Calculated properties

OH-terminated amorphous SiO2 (4.1 OH nm⁻²), reaction O-H* + HfCp(OMe)3 → O-Hf(C5H5)(OMe)2* + MeOH (HfCp(OMe)3 = (cyclopentadienyl)trimethoxohafnium) at a full inhibitor layer of bis(dimethylamino)dimethylsilane (bound by SiMe2(NMe2)2 + H* → SiC4H12N* + C2H7N; 2.1 per nm²), A = 1.45 nm² per cell; ωB97M-V//r2SCAN+rVV10 (remark: not checked against measurements; one patch of a glass that a learned potential made; the slab has a lower form); transition-state energy (relative to the separated reactants) -0.30 eV; activation barrier (from the adsorbed state) 0.63 eV; shift of the transition-state energy by the inhibitor (inhibited less uninhibited surface, each at its best site) 0.78 eV; reaction energy (from the separated reactants to the adsorbed products) -0.93 eV; reaction energy (from the separated reactants to the separated products) -0.43 eV